First-principles data

HfAsO4F (#12), N-on-O substitution (site 1 of 3), 1 in 16 | PBEsol | M_tot per cell: 1 Bohr magnetons | largest local magnetic moment (spin contribution): 0.595 Bohr magnetons